an interstitial O2 molecule in amorphous InGaZnO4 (cooled at 3 K/ps) (mean over sites beside voids) was studied in r2SCAN meta-GGA (remark: a learned potential made the glass; not checked against measurements; it may sooner change its charge at most sites; a lower hop is often missed; one hop doesn't show how mobile it is; the sites that gave a value needn't be typical), where its minimum E<sub>a</sub> for one intersite jump of O<sub>2</sub> (q = 0) equals 1.59 eV. Within HSE06 hybrid DFT, H interstitial in amorphous In-Ti-O (In:Ti = 5:1) (mean of the values at the individual sites) (remark: a learned potential made the glass; not checked against measurements; only 6 of 18 sites gave a value) is found to have a ΔE‡ of the lowest-barrier hop from H on metal to hydroxyl, defect charge -1 of 0.99 eV. Within HSE06 hybrid DFT, fluorine interstitial (F_i) in a-In-Ga-Zn-O with In:Ga:Zn = 1:3:6 (mean of the values at the individual sites) (remark: a learned potential made the glass; not checked against measurements; a lower hop is often missed; one hop doesn't show how mobile it is) is found to have a lowest barrier to a single site-to-site hop of F, q = -1 of 0.83 eV. Cl_O in amorphous In-Ga-Zn-O (In:Ga:Zn = 3:1:1) (mean of the values at the individual sites) was studied in r2SCAN meta-GGA (remark: a learned potential made the glass; not checked against measurements; a lower hop is often missed; one hop doesn't show how mobile it is), where its lowest barrier to a single site-to-site hop of Cl, q = +1 equals 1.78 eV.